HSE06 run on V_Ga near the interface of SiO2 on the polar faces of GaN, GaN side of interface 2, the N-face (000-1) of GaN facing SiO2, 3.9 Å in, 4 N neighbours (remark: one site in one model; a metastable level; the defect moves or rebonds away from this site; not converged with the cell's size; this method missed its lab check; includes rebonding) finished: vertical level above valence band of GaN (charge +2 to +1) = 2.97 eV, relaxation energy after the vertical transition (charge +2 to +1) = 1.50 eV, vertical level above valence band of GaN (charge +1 to +2) = 0.05 eV, relaxation energy after the vertical transition (charge +1 to +2) = 1.42 eV, mass-weighted displacement ΔQ between the charge states (+2/+1) = 15.5 amu^½ Å
LAK on r²SCAN geometries run on Mg-doped GaAlAs2 (P-4m2, 6.25% of Ga sites substituted, 6.8×10²⁰ cm⁻³), ordered alloy, periodically repeated neutral dopants, lattice constants fixed at the undoped r2SCAN values, no SOC (remark: the same calculation in HSE06 missed its lab check) finished: optical effective mass along c (undoped host with as many holes in rigid bands) = 0.498 m_e, optical effective mass perpendicular to c (undoped host with as many holes in rigid bands) = 0.499 m_e
transition-state theory on ωB97M-V//r²SCAN+rVV10 run on fluorinated wz-ZnO(10-10), 11.9 F nm⁻², ligand transfer F* + PCl3 → Cl* + PFCl2, which hands Cl to a top Zn atom (originally bonded to 4 F and 1 O), 1.34 nm² slab cell (remark: r2SCAN+rVV10 missed its lab check on barriers; a higher saddle may lie on the way; the barrier may be largely the molecule's release from another site; the surface is metastable, as it has a lower form) finished: log10 of the rate of crossing the barrier in s⁻¹ (from the gas at 1 Torr, per free site, 150 °C) = -1.2, log10 of the rate of crossing the barrier in s⁻¹ (from the gas at 1 Torr, per free site, 250 °C) = -0.9, log10 of the rate of crossing the barrier in s⁻¹ (from the gas at 1 Torr, per free site, 350 °C) = -0.6, log10 of the rate constant of crossing the barrier in s⁻¹ (from the adsorbed state, 150 °C) = 4.4, log10 of the rate constant of crossing the barrier in s⁻¹ (from the adsorbed state, 250 °C) = 5.8, log10 of the rate constant of crossing the barrier in s⁻¹ (from the adsorbed state, 350 °C) = 6.8
PBE0-D3(BJ)//ωB97X-D3(BJ) run on gas-phase protolysis MoCp2Cl2 + HI → MoCpCl2I + CpH (remark: the same calculation in ωB97M-V missed its lab check on activation energies) finished: transition-state enthalpy at 298 K (relative to the separated reactants, triplet path, step 2 of 2) = 124.9 kJ/mol
r²SCAN run on non-crystalline In–Ga–Zn oxide with [In]:[Ga]:[Zn] = 1:3:6, Zn atom (bonded to 4 O; 2.02 Å from the defect) at an O vacancy holding one H (charge +1; as H on metal; the missing O was bonded to 1 Ga and 3 Zn; nearest metals Ga at 1.7 Å, Zn at 2.0 Å, Zn at 2.1 Å, Zn at 2.6 Å and Zn at 3.4 Å) (remark: such values missed their lab check; a learned potential made the glass) finished: quadrupole coupling C_Q of ⁶⁷Zn = 33.4 MHz, field-gradient asymmetry η = 0.25
r²SCAN run on non-crystalline In-Ga oxide of metal composition In:Ga = 1:5, Ga atom (with a share of the trapped electrons; neighbours O at 1.84, 1.86 and 1.92 Å; nearest metal Ga at 2.42 Å; 2.21 Å from the defect) at an O vacancy (charge 0; the missing O was bonded to 3 Ga; nearest metals Ga at 1.7 Å, Ga at 2.2 Å, Ga at 2.2 Å, Ga at 3.4 Å and Ga at 3.5 Å) (remark: not checked against measurements; a learned potential made the glass; includes a lasting rearrangement of the glass; with the core hole its sign may differ) finished: initial-state Ga 1s binding-energy shift (relative to its element's mean in the defect-free film) = -0.43 eV, initial-state Ga 1s binding-energy shift (relative to the same atom without the defect) = -0.06 eV
r²SCAN run on hafnium oxide, oxygen recoil atom, baddeleyite-type P2_1/c (a < b < c, β = 99°), 4-fold coordinated by Hf, 192 atoms, T = 0 K, PKA direction ~3° from a bond line, directed away from the bonded atom, 43° from the direction toward a bonded neighbour, 129° from c, passing 0.9 Å from the O atom 3.7 Å ahead, one run at E_PKA = 35.7 eV (remark: not checked against measurements) finished: energy stored in the relaxed damage = 5.39 eV
r²SCAN+rVV10 run on AlN(10-10), with one NH2 on each top Al and one H on each top N, reaction N-AlEt2* + NH2 → N-AlEt(NH2)* + Et (ligand's substitution by a radical; following N-H* + AlEt3 → N-AlEt2* + C2H6; the grafted Al is bonded to one N and one NH2 of the surface), 0.93 nm² cell finished: zero-point correction to the reaction energy (from the separated reactants to the separated products) = 0.05 eV